Calculated properties

Within r2SCAN meta-GGA, C6MgN6Na4S6 (space group P-31c) is found to have a mean Bader basin volume (Na) of 10.2 Å³, a mean Bader basin volume (Mg) of 4.8 Å³, a mean Bader basin volume (C) of 11.3 Å³, a mean Bader basin volume (N) of 20.4 Å³ and a mean Bader basin volume (S) of 32.7 Å³.

MgO12Pb4Ti2W (space group I4/mmm) was studied in r2SCAN meta-GGA, where its mean Bader basin volume (Pb) equals 18.9 Å³, its mean Bader basin volume (Mg) equals 4.4 Å³, its mean Bader basin volume (Ti) equals 6.8 Å³, its mean Bader basin volume (W) equals 8.3 Å³ and its mean Bader basin volume (O) equals 12.3 Å³.

Within r2SCAN meta-GGA, MgMnCrS4 (space group C2/c) is found to have a mean Bader basin volume (Mg) of 6.4 Å³, a mean Bader basin volume (Mn) of 10.2 Å³, a mean Bader basin volume (Cr) of 9.8 Å³ and a mean Bader basin volume (S) of 26.8 Å³.

GdSbZr (space group I4/mmm) was studied in r²SCAN+rVV10, where its mean Bader basin volume (Gd) equals 20.9 Å³, its mean Bader basin volume (Zr) equals 20.2 Å³ and its mean Bader basin volume (Sb) equals 35.6 Å³.

Ca2GaPd4Si3 (space group P-4m2) was studied in r2SCAN meta-GGA, where its mean Bader basin volume (Ca) equals 13.3 Å³, its mean Bader basin volume (Pd) equals 21.6 Å³, its mean Bader basin volume (Ga) equals 15.4 Å³ and its mean Bader basin volume (Si) equals 16.3 Å³.

Br2Cl4IrTl2 (space group C2/m) was studied in r²SCAN+rVV10, where its mean Bader basin volume (Tl) equals 28.9 Å³, its mean Bader basin volume (Ir) equals 14.3 Å³, its mean Bader basin volume (Br) equals 29.5 Å³ and its mean Bader basin volume (Cl) equals 26.0 Å³.

Within r2SCAN meta-GGA, Au2MgZn2 (space group I4/mmm) is found to have a mean Bader basin volume (Mg) of 6.5 Å³, a mean Bader basin volume (Au) of 27.0 Å³ and a mean Bader basin volume (Zn) of 13.3 Å³.

FeMoSi (space group Pnma) was studied in r2SCAN meta-GGA, where its mean Bader basin volume (Mo) equals 14.7 Å³, its mean Bader basin volume (Fe) equals 11.1 Å³ and its mean Bader basin volume (Si) equals 13.3 Å³.

Within r2SCAN meta-GGA, CrInLa3S7 (space group P1) is found to have a mean Bader basin volume (La) of 21.0 Å³, a mean Bader basin volume (Cr) of 11.2 Å³, a mean Bader basin volume (In) of 17.4 Å³ and a mean Bader basin volume (S) of 27.8 Å³.

Within r2SCAN meta-GGA, NiRh4Zn5 (space group P4/mmm) is found to have a mean Bader basin volume (Ni) of 12.2 Å³, a mean Bader basin volume (Rh) of 16.1 Å³ and a mean Bader basin volume (Zn) of 10.6 Å³.

Within r2SCAN meta-GGA, H13LiMg4Ru2 (space group P6_3/mmc) is found to have a mean Bader basin volume (Li) of 3.8 Å³, a mean Bader basin volume (Mg) of 5.7 Å³, a mean Bader basin volume (Ru) of 18.2 Å³ and a mean Bader basin volume (H) of 8.4 Å³.

K2Co(CO3)2·4H2O (space group P2_1/c) was studied in r²SCAN+U+rVV10, where its mean Bader basin volume (K) equals 19.0 Å³, its mean Bader basin volume (Co) equals 9.3 Å³, its mean Bader basin volume (H) equals 1.6 Å³, its mean Bader basin volume (C) equals 3.4 Å³ and its mean Bader basin volume (O) equals 16.2 Å³.